an isolated Ag atom adsorbed at the B-type ledge of Ru(0001) (triangular microfacet geometry) was studied in PBEsol (remark: the same calculation in r2SCAN+rVV10 missed its lab check on barriers), where its hopping barrier on the upper terrace equals 0.080 eV, its hopping barrier along the step's foot equals 0.431 eV, its barrier for descending the step by a hop, from its upper edge equals 0.559 eV and its Ehrlich-Schwoebel barrier by a hop (descent saddle less terrace saddle) equals 0.535 eV. Within PBEsol, a single Bi adatom at a close-packed step of Nb(110) (remark: the same calculation in r2SCAN+rVV10 missed its lab check on barriers) is found to have a hopping barrier on the upper terrace of 0.283 eV, a hopping barrier along the step's foot of 0.472 eV, a barrier for descending the step by a hop, from its upper edge of 0.976 eV, a Ehrlich-Schwoebel barrier by a hop (descent saddle less terrace saddle) of 0.736 eV, a barrier for descending the step by exchange, from its upper edge of 0.826 eV and a Ehrlich-Schwoebel barrier by exchange (descent saddle less terrace saddle) of 0.585 eV. Mn adatom at a close-packed Ir(100) step was studied in RPBE (remark: the same calculation in r2SCAN+rVV10 missed its lab check on barriers), where its hopping barrier on the upper terrace equals 0.686 eV, its hopping barrier along the step's foot equals 0.538 eV, its barrier for descending the step by a hop, from its upper edge equals 0.971 eV and its Ehrlich-Schwoebel barrier by a hop (descent saddle less terrace saddle) equals 0.320 eV. Within RPBE, a single Al adatom at a B step (with a triangular microfacet), with Mg in every second site of its edge, of Al(111) (remark: the same calculation in r2SCAN+rVV10 missed its lab check on barriers; the added element's arrangement is assumed) is found to have a hopping barrier on the upper terrace of 0.078 eV, a hopping barrier along the step's foot of 0.464 eV, a barrier for descending the step by a hop, from its upper edge of 0.621 eV, a Ehrlich-Schwoebel barrier by a hop (descent saddle less terrace saddle) of 0.580 eV, a barrier for descending the step by exchange, from its upper edge of 0.017 eV and a Ehrlich-Schwoebel barrier by exchange (descent saddle less terrace saddle) of -0.025 eV. a single Al adatom at a B step (with a triangular microfacet) of Os(0001) was studied in PBEsol (remark: the same calculation in r2SCAN+rVV10 missed its lab check on barriers), where its hopping barrier on the upper terrace equals 0.256 eV, its hopping barrier along the step's foot equals 0.237 eV, its barrier for descending the step by a hop, from its upper edge equals 0.392 eV and its Ehrlich-Schwoebel barrier by a hop (descent saddle less terrace saddle) equals 0.292 eV. a single Bi adatom at an A step (with a square microfacet) of Re(0001) was studied in PBEsol (remark: the same calculation in r2SCAN+rVV10 missed its lab check on barriers), where its hopping barrier on the upper terrace equals 0.070 eV, its hopping barrier along the step's foot equals 0.717 eV, its barrier for descending the step by a hop, from its upper edge equals 0.336 eV and its Ehrlich-Schwoebel barrier by a hop (descent saddle less terrace saddle) equals 0.363 eV. W adatom at a close-packed V(110) step was studied in r2SCAN+rVV10 (remark: this method missed its lab check on barriers; the adatom is metastable, as it's lower once it enters or rearranges the surface), where its hopping barrier on the upper terrace equals 0.307 eV, its barrier for descending the step by a hop, from its upper edge equals 2.141 eV, its Ehrlich-Schwoebel barrier by a hop (descent saddle less terrace saddle) equals 2.154 eV, its barrier for descending the step by exchange, from its upper edge equals 0.059 eV and its Ehrlich-Schwoebel barrier by exchange (descent saddle less terrace saddle) equals 0.072 eV. Within RPBE, a single Ti adatom at an A step (with a square microfacet) of Co(0001) (remark: the same calculation in r2SCAN+rVV10 missed its lab check on barriers) is found to have a hopping barrier on the upper terrace of 0.159 eV, a hopping barrier along the step's foot of 0.220 eV, a barrier for descending the step by exchange, from its upper edge of 0.316 eV and a Ehrlich-Schwoebel barrier by exchange (descent saddle less terrace saddle) of 0.503 eV. a single Pd adatom at a B-type step on Pd(111) was studied in r2SCAN+rVV10 (remark: this method missed its lab check on barriers; the slab's magnetism may be an artefact), where its hopping barrier on the upper terrace equals 0.130 eV, its hopping barrier along the step's foot equals 0.487 eV, its barrier for descending the step by a hop, from its upper edge equals 0.657 eV, its Ehrlich-Schwoebel barrier by a hop (descent saddle less terrace saddle) equals 0.617 eV, its barrier for descending the step by exchange, from its upper edge equals 0.231 eV and its Ehrlich-Schwoebel barrier by exchange (descent saddle less terrace saddle) equals 0.190 eV. Within RPBE, Co adatom at a close-packed Ag(100) step (remark: the same calculation in r2SCAN+rVV10 missed its lab check on barriers) is found to have a hopping barrier on the upper terrace of 0.564 eV, a hopping barrier along the step's foot of 0.368 eV, a barrier for descending the step by a hop, from its upper edge of 0.685 eV, a Ehrlich-Schwoebel barrier by a hop (descent saddle less terrace saddle) of 0.157 eV, a barrier for descending the step by exchange, from its upper edge of 0.206 eV and a Ehrlich-Schwoebel barrier by exchange (descent saddle less terrace saddle) of -0.323 eV. an isolated Au atom adsorbed at the B-type ledge of Hf(0001) (triangular microfacet geometry) was studied in r2SCAN+rVV10 (remark: this method missed its lab check on barriers; the slab's magnetism may be an artefact), where its hopping barrier on the upper terrace equals 0.235 eV, its hopping barrier along the step's foot equals 0.399 eV, its barrier for descending the step by a hop, from its upper edge equals 0.684 eV and its Ehrlich-Schwoebel barrier by a hop (descent saddle less terrace saddle) equals 0.501 eV. Rh adatom at a close-packed Pt(100) step was studied in RPBE (remark: the same calculation in r2SCAN+rVV10 missed its lab check on barriers; functionals disagree on its spin), where its hopping barrier on the upper terrace equals 1.003 eV, its hopping barrier along the step's foot equals 0.695 eV, its barrier for descending the step by a hop, from its upper edge equals 1.137 eV, its Ehrlich-Schwoebel barrier by a hop (descent saddle less terrace saddle) equals 0.109 eV, its barrier for descending the step by exchange, from its upper edge equals 0.758 eV and its Ehrlich-Schwoebel barrier by exchange (descent saddle less terrace saddle) equals -0.271 eV.